Calculated properties

gaseous WEtCl5 (name: pentachloro(ethyl)tungsten) was studied in G0W0@ωB97X-D3(BJ)//ωB97X-D3(BJ) (remark: not checked against measurements), where its binding energy of occupied level 13 counted down from the HOMO, degenerate levels counted once equals 15.2 eV, its binding energy of occupied level 14 counted down from the HOMO, degenerate levels counted once equals 16.3 eV, its binding energy of occupied level 15 counted down from the HOMO, degenerate levels counted once equals 20.8 eV, its binding energy of occupied level 16 counted down from the HOMO, degenerate levels counted once equals 24.5 eV, its binding energy of occupied level 17 counted down from the HOMO, degenerate levels counted once equals 24.7 eV and its binding energy of occupied level 18 counted down from the HOMO, degenerate levels counted once equals 25.1 eV. heavily magnesium-doped germanium (Fd-3m, 3.12% of sites substituted, 1.4×10²¹ cm⁻³) (periodic dopants in the neutral charge state, undoped r2SCAN lattice vectors, spin-orbit effects omitted, bottom of the conduction band taken at L) was studied in TASK on r2SCAN geometries (remark: the same calculation in HSE06 missed its lab check; the band edge that is followed isn't the host's outermost in this method), where its calculated shift in bandgap energy from the undoped to the doped crystal (host-like band edges) equals -0.198 eV. An O atom (bonded to 4 In; 3.60 Å from the defect) at an O vacancy (charge +2; the missing O was bonded to 2 In and 1 Zn; nearest metals Zn at 2.3 Å, In at 2.5 Å, In at 2.9 Å, Zn at 3.2 Å and In at 3.2 Å) in amorphous oxide of In and Zn in the atomic ratio 5:1 was studied in LAK on r2SCAN geometries (remark: such values missed their lab check; a learned potential made the glass), where its ¹⁷O NMR quadrupolar coupling parameter C_Q equals 3.18 MHz. One impact of a neutral 25 eV Ar atom on α-quartz SiO2(0001) with 9.7 geminal silanols per nm² after substituting F for 9.7 OH per nm² (normal incidence, b(F) = 1.19 Å and b(Si) = 1.39 Å, with F 1.3 Å above the top and Si at it, Ts = 0 K, depth counted from the highest atom of the host, positive below) was studied in r2SCAN molecular dynamics (remark: one trajectory, not a mean), where its lattice kinetic energy of the slab at time 34.1 fs equals 6.15 eV, its lattice kinetic energy of the slab at time 42.3 fs equals 4.54 eV, its lattice kinetic energy of the slab at time 97.7 fs equals 9.25 eV, its lattice kinetic energy of the slab at time 161.6 fs equals 8.77 eV, its lattice kinetic energy of the slab at time 211.7 fs equals 7.11 eV and its lattice kinetic energy of the slab at time 241.1 fs equals 7.20 eV. Within r2SCAN+rVV10//rev-vdW-DF2, Al(CH3)2Cl* → Al(CH3)Cl* + CH3* on θ-CuAl2(001) (Al-terminated) with 2.2 dmap/nm² preadsorbed (1.83 nm² cell, dmap: 1-dimethylamino-2-propoxide) (remark: the same calculation in rev-vdW-DF2 missed its lab check on clean surfaces' barriers; the surface itself rearranges; the layer rearranges into a higher form than its reference, and a lower one may exist; getting through the layer probably has a higher barrier) is found to have an ETS − EIS, with the adsorbed reactant as initial state of 1.02 eV and a TS energy vs. gas-phase reactant of -0.50 eV. Within r2SCAN+rVV10, the etch step (*Ge)2(*GeH)Si(OH) + HF(g) → (*Ge)2SiF(OH) + *GeH2 (HF breaking the Si-Ge dimer bond) on Si0.5Ge0.5(100) fully covered by OH–Si–Ge–H dimers, with the adsorbates on alternating sides of the row (Si site, starting coordination 1 O (1.66 Å) + 3 Ge (2.39, 2.39, 2.46 Å), rupture of the 2.46 Å bond, lateral cell area 1.22 nm²) (remark: not checked against measurements; one random arrangement of the alloy) is found to have an E_ads = E(surface + reactant) − E(surface) − E(reactant) of -0.67 eV and an E(product) − E(separated reactants) of -1.46 eV. An O atom (neighbours Zn at 1.97 Å (which has 4 O), In at 2.05 Å (4 O), In at 2.17 Å (6 O), Zn at 2.44 Å (5 O); 2.22 Å from the defect) at an O vacancy (charge +2; the missing O was bonded to 2 In, 1 Ga and 1 Zn; nearest metals Zn at 2.0 Å, Ga at 2.5 Å, In at 2.6 Å, In at 2.7 Å and Ga at 2.8 Å) in a-InGaZnO (In:Ga:Zn = 2:1:2) was studied in LAK with a full core hole on r2SCAN geometries (remark: such values missed their lab check; a learned potential made the glass), where its ΔE_onset (O K-edge XAS, relative to the same atom without the defect) equals -0.37 eV and its O K-edge absorption centroid shift relative to the same atom without the defect equals -0.49 eV. Within r2SCAN, an In atom (bonded to 6 O at 2.18 to 2.24 Å) in a-InGaZnO (In:Ga:Zn = 2:1:3) (sample 4, generated by quenching, no defect introduced) (remark: such values missed their lab check, which had only other elements; a learned potential made the glass; the sign means little, as η is near 1) is found to have a ¹¹⁵In NQCC (C_Q) of -131 MHz and a η (EFG) of 0.92. Within rev-vdW-DF2, the NH2 adsorbate on the Ir(111) slab with a pre-existing adlayer of 1.2 Cp rings/nm² (slab area 1.61 × 10⁻¹⁴ cm² per cell) (remark: this method missed its lab check on clean surfaces; the clean surface's cell may differ in width) is found to have a change in adsorbate binding energy from the clean surface (positive = weakened, negative = strengthened) of 0.18 eV. Within transition-state theory with Eckart tunneling on ωB97M-V//ωB97X-D3(BJ), the gas-phase ligand exchange Co(tmeda)Cl2 + SiH2Cl2 → CoH(tmeda)Cl + SiHCl3 (tmeda: tetramethylethylenediamine) (remark: not checked against measurements) is found to have a log10 per-collision reaction probability (HPL, 100 °C) of -16.5, a log10 per-collision reaction probability (HPL, 200 °C) of -14.5, a log10 per-collision reaction probability (HPL, 300 °C) of -13.2 and a log10 per-collision reaction probability (HPL, 400 °C) of -12.2. nitrogen in-diffusion at the Si/Ti-terminated C54-TiSi2(131) surface (axes a < b < c, the most weakly bound atom of an adsorbed layer of 9.5 N atoms/nm² (7 per cell), with the others left on the surface, from its most stable site on the surface to that up to 2.15 Å deep) was studied in rev-vdW-DF2 + harmonic transition-state theory (remark: not checked against measurements; the layer reconstructs the surface, and other reconstructions may be lower; a lower route may have been missed), where its lg(k/s⁻¹) at 200 °C equals -4.5, its lg(k/s⁻¹) at 300 °C equals -1.5 and its lg(k/s⁻¹) at 400 °C equals 0.7. a slab model of the tetragonal Hf0.5Zr0.5O2 (100) surface (P42/nmc, free-standing, 8 cation layers) (3.6 x 3.6 x 5.2 Å reference cell for hkl, interleaved Hf and Zr planes, top and bottom surfaces each with 3 HF adsorbed per 37 Å² cell) was studied in r2SCAN+rVV10 (remark: not checked against measurements; it may have no barrier to the lower form; sensitive to the arrangement of H; only metastable), where its cation layer 1–2 spacing (numbering from the higher-E_vac side) equals 1.736 Å, its cation layer 2–3 spacing (numbering from the higher-E_vac side) equals 1.815 Å, its cation layer 3–4 spacing (numbering from the higher-E_vac side) equals 1.756 Å, its cation layer 4–5 spacing (numbering from the higher-E_vac side) equals 1.834 Å, its cation layer 5–6 spacing (numbering from the higher-E_vac side) equals 1.796 Å and its cation layer 6–7 spacing (numbering from the higher-E_vac side) equals 1.848 Å. Within transition-state theory with Eckart tunneling on ωB97M-V//ωB97X-D3(BJ), the gas-phase ligand exchange Cu(iPr-amd) + SiH(CH3)3 → CuH + Si(CH3)3(N(C(CH3)(NCH(CH3)2))(CH(CH3)2)) (iPr-amd: N,N'-diisopropylacetamidinate) (remark: not checked against measurements) is found to have a log10 per-collision reaction probability (HPL, 100 °C) of -8.5, a log10 per-collision reaction probability (HPL, 200 °C) of -8.2, a log10 per-collision reaction probability (HPL, 300 °C) of -7.9 and a log10 per-collision reaction probability (HPL, 400 °C) of -7.7. Within RPBE//rev-vdW-DF2, SiH3SiH2 adsorbed on Ru(0001) precovered with 3.1 Me-amd per nm² (1.59 nm² cell, Me-amd: N,N'-dimethylacetamidinate) (remark: the same calculation in rev-vdW-DF2 missed its lab check on clean surfaces; an adsorbate has partly split; an adsorbed state may be short-lived; the clean surface's cell may differ in width) is found to have a change in adsorbate binding energy from the clean surface (positive = weakened, negative = strengthened) of 2.38 eV. Within LAK on r2SCAN geometries, an In atom (bonded to 5 O and 1 H; to 5 O without the defect; 2.26 Å from the defect) at an O vacancy holding one H (charge +1; as H on metal; the missing O was bonded to 1 In and 2 Ga; nearest metals Ga at 1.8 Å, In at 2.3 Å, Ga at 3.0 Å, Ga at 3.6 Å and Ga at 3.7 Å) in amorphous In-Ga oxide (In:Ga = 1:5) (remark: such values missed their lab check, which had only other elements; a learned potential made the glass; includes a lasting rearrangement of the glass) is found to have a ¹¹⁵In NQCC (C_Q) of -296 MHz. Within PBE0-D3(BJ)//ωB97X-D3(BJ), the gas-phase dissociative ionization e⁻ + NbCl4(NHtBu) → NbCl3(NHtBu) + Cl⁺ + 2 e⁻ (remark: not checked against measurements) is found to have a thermodynamic threshold (T = 0 K) of 15.91 eV. Within PBEsol ΔSCF on r2SCAN+rVV10 geometries, a surface Cu atom (bonded to 9 Cu, and to Br of the adsorbate; level with the adsorbate-free surface's top heavy atom; one of 9 alike) beside reacted SbBr3 (split into Sb (on Cu) and 3 × Br (on Cu)) on Cu(111) (clean surface) (adsorbed at an areal density of 1.14/nm²) (remark: its lab check passed, but had no case like this; other products may be lower) is found to have a BE(Cu 2p3/2) relative to the Fermi edge with single-line experimental calibration of 932.63 eV and a Cu 2p3/2 core-level shift with respect to the substrate line of -0.18 eV. Within r2SCAN, an O atom (bonded to 2 In and 1 Ga; 3.04 Å from the defect) at interstitial H (charge -1; as a hydroxyl; nearest metals Ga at 2.6 Å, Ga at 2.6 Å, In at 2.6 Å, Ga at 2.6 Å and In at 2.7 Å) in a-InGaZnO (In:Ga:Zn = 3:2:1) (remark: such values missed their lab check; a learned potential made the glass; it may ionize in a larger cell; metals trap two of the electrons, and in HSE06 such forms are almost never as stable as charge +1) is found to have a ¹⁷O NMR quadrupolar coupling parameter C_Q of 4.94 MHz and a η (EFG) of 0.25. Within r2SCAN+rVV10, the reaction PHC(CH3)3* → PC(CH3)3* + H* (decomposition of an adsorbed fragment; the group's H moves to a surface Ge atom that is three or more bonds from its site, and its P atom bonds to a surface Ge atom that is two bonds from its site) at the two atoms of one dimer (Ge-PHC(CH3)3 and Ge-H) on (001)-(2×1) surface of Ge, clean away from the reaction site (slab model with a 2.56 nm² lateral cell) is found to have a bond distance of the new H-Ge bond in the product state of 1.54 Å and a bond distance of the new P-Ge bond in the product state of 2.47 Å. the protonolysis reaction SiHCl3(g) + CH3CH2OH(g) → SiHCl2OCH2CH3(g) + HCl(g) was studied in ωB97X-D3(BJ), where its r(Si–O) for the bond formed in the first product equals 1.61 Å, its MBO of the newly formed Si–O bond in product 1 equals 1.26, its Si Hirshfeld charge (first product) equals 0.41 e, its newly formed H–Cl bond distance in product 2 equals 1.28 Å and its Mayer bond order of the new H-Cl bond in the second product equals 0.99. Within harmonic transition-state theory on optB88-vdW//rev-vdW-DF2, the reaction SiClCH3* → CH3* + SiCl* on Mo/Si-terminated tetragonal MoSi2(110) (remark: the same calculation in rev-vdW-DF2 missed its lab check on barriers) is found to have a log10 of the rate constant of the forward reaction in s⁻¹ at 200 °C of 2.1, a log10 of the rate constant of the forward reaction in s⁻¹ at 300 °C of 3.9, a log10 of the rate constant of the forward reaction in s⁻¹ at 400 °C of 5.2 and a 300 °C reverse rate constant per site at unit coverages, log10(k/s⁻¹) of 8.9. Within r2SCAN+rVV10, AsH3 on an initially clean (110) surface of GaAs (0.74 intact molecules per nm²) is found to have a surface distortion energy of 0.10 eV, an adsorbate preparation energy of 0.09 eV, an adsorbate-slab interaction energy, excluding deformation energies of -0.85 eV, a nonlocal dispersion contribution to the adsorption energy of -0.18 eV, a ΔZPE of adsorption of 0.06 eV and a largest harmonic wavenumber of the adsorbed species of 2266 cm-1. Within r2SCAN+rVV10, the reaction Si2Cl6(g) → SiCl3* + SiCl3* (dissociative adsorption) at neighbouring atoms of two dimers in one row (bare Si and bare Si) on 2×1-reconstructed Si(001), otherwise H-terminated (slab model with a 2.36 nm² lateral cell) is found to have a length after reaction of the shorter of the two Si-Si bonds formed of 2.33 Å and a maximum length of the two newly formed Si-Si bonds in the product state of 2.34 Å. Cu single adatom on anatase TiO2 (101), no adsorbates was studied in PBEsol (remark: the same calculation in r2SCAN+rVV10 missed its lab check on barriers), where its lowest hopping diffusion barrier equals 1.118 eV.